First-principles data

Task: estimate the r2SCAN result for cubic ZnAuMgY in F-43m, No. 216.
Answer: plasma frequency ωp 5.50 eV, vF,rms 7.02 ×10⁵ m/s and electrical resistivity times electron MFP 12.3 ×10⁻¹⁶ Ω m²

Task: estimate the r2SCAN+rVV10 result for orthorhombic CaBa2Se3 in Fddd, No. 70.
Answer: b-axis hole mass mh,b 0.74 m_e, c-axis hole effective mass 0.86 m_e and effective hole mass parallel to a 0.88 m_e

Task: estimate the HSE06 result for tetragonal La2SbN in P4/nmm, No. 129.
Answer: computed Eg (direct) 0.13 eV and computed E_gap with SO coupling 0.00 eV

Q: What does r2SCAN+rVV10 give for orthorhombic Bi2Zn2Sr in Fmmm, No. 69?
A: The wavelength at the reflectance minimum is 660 nm and the dip reflectivity R_dip is 50 %.

Task: estimate the r2SCAN+rVV10 result for tetragonal AuAg2SiSe4 in I-42m, No. 121.
Answer: reflectivity at 450 nm 25 %, reflectivity at 550 nm 26 %, reflectivity at 633 nm 22 % and reflectivity at 650 nm 21 %

Task: estimate the r2SCAN result for monoclinic RhNaF4 in P21/c, No. 14.
Answer: ΔEf -2.24 eV atom⁻¹

Task: estimate the r2SCAN result for hexagonal BiCaKF6 in P-6, No. 174.
Answer: me* (∥ ab) 3.6 m_e and me* along c 0.82 m_e

Task: estimate the r2SCAN result for tetragonal Y4GeSe3 in I4/mmm, No. 139.
Answer: small-sphere absorption in water over the 400–700 nm range 17 μm²/μm³ and small-sphere absorption in water over the 700–1350 nm range 19 μm²/μm³